Q: What does revPBE give for a (110) slab of cubic CsRb3 intermetallic (#225) (8.0 Å thick)?
A: The vacuum work function is 1.87 eV.

Q: What does vdW-DF-cx give for neutral Ir on the Pd site (7-fold site) in monoclinic IrPd2NiGe2 (iridium palladium nickel germanide) (#11) (24 atoms per supercell)?
A: The DOS near E_F (about ±0.4 eV) is 0.480 states/eV per atom.

Q: What does PBE+D3(BJ) give for monoclinic InAl2GaSe6 (indium aluminum gallium selenide) (#8)?
A: The theoretical E_g (direct) is 0.673 eV.

Q: What does optB88-vdW give for a (11-20) slab of trigonal AgIn intermetallic (#156) (8.2 Å thick)?
A: The DOS near E_F (about ±0.2 eV) is 0.281 states/eV per atom.

Q: What does GGA-PBEsol give for a (010) slab of monoclinic Ga5AlP6 (gallium aluminum phosphide) (#8) (11.5 Å thick)?
A: The mean NN distance is 2.335 Å, the slab thickness between the outermost nuclei is 10.06 Å and the shortest interatomic distance d_min is 2.317 Å.

Task: estimate the GGA-PBEsol result for a (001) slab of orthorhombic CoNi2Si6 (cobalt nickel silicide) (#71) (22.6 Å thick).
Answer: surface energy 1.56 J m-2

Q: What does PET-OMat-S (machine-learned potential) give for orthorhombic ZrMoS4 (zirconium molybdenum sulfide) (#59) (remark: doubtful: it includes the strain energy of another functional's geometry)?
A: The E_f is -1.01 eV/atom.

Task: estimate the GGA-PBEsol result for rhombohedral Li2Ag2Cl3Br (#160).
Answer: theoretical E_g (direct) 2.422 eV

Task: estimate the GGA-PBEsol result for an alpha-beryllium oxide(10-10) slab (4.7 Å thick).
Answer: mean NN distance 1.515 Å, slab thickness between the outermost nuclei 3.420 Å and shortest interatomic distance d_min 1.511 Å

Q: What does vdW-DF give for a 2D slab of rhombohedral InGaS2 (indium gallium sulfide) (#160) (1 layer thick)?
A: The direction-averaged hole mass m_h (harmonic mean) is 2.611 mₑ.

Q: What does GGA-PBE give for the (001) surface of GeSi2 (C2/c) (6.5 Å film, hydrogen-capped)?
A: The theoretical energy gap is 1.12 eV.

Q: What does GGA-PBE give for a tetragonal niobium phosphide(110) slab (#109) (8.2 Å thick) (remark: doubtful: it includes the strain energy of another functional's geometry)?
A: The surface energy is 2.21 J m-2.